Computed values

1. gaseous MoCl4(OMe), name: tetrachloro(methoxo)molybdenum: ωB97M-V without VV10//ωB97X-D3(BJ) (remark: not checked against measurements) mean electronic polarisability at zero frequency 18.7 Å^3
2. gaseous GaF3(PMe3), name: trifluoro(trimethylphosphine)gallium: ωB97M-V without VV10//ωB97X-D3(BJ) (remark: not checked against measurements) mean electronic polarisability at zero frequency 13.1 Å^3
3. gaseous AlHPh, name: hydrido(phenyl)aluminium: ωB97M-V without VV10//ωB97X-D3(BJ) (remark: not checked against measurements) mean electronic polarisability at zero frequency 16.5 Å^3
4. gaseous GaMe2(nPr), name: dimethyl(propyl)gallium: ωB97M-V without VV10//ωB97X-D3(BJ) (remark: not checked against measurements) mean electronic polarisability at zero frequency 13.8 Å^3
5. gaseous AsH2(OiPr), name: isopropoxyarsine: ωB97M-V without VV10//ωB97X-D3(BJ) (remark: not checked against measurements) mean electronic polarisability at zero frequency 11.2 Å^3
6. gaseous ScMe2(OH), name: hydroxodimethylscandium: ωB97M-V without VV10//ωB97X-D3(BJ) (remark: not checked against measurements) mean electronic polarisability at zero frequency 10.1 Å^3
7. gaseous MoCl5(NHMe2), name: pentachloro(dimethylamine)molybdenum: ωB97M-V without VV10//ωB97X-D3(BJ) (remark: not checked against measurements) mean electronic polarisability at zero frequency 23.7 Å^3
8. gaseous SiF3(NEtMe), name: (ethylmethylamino)trifluorosilane: ωB97M-V without VV10//ωB97X-D3(BJ) (remark: not checked against measurements) mean electronic polarisability at zero frequency 10.0 Å^3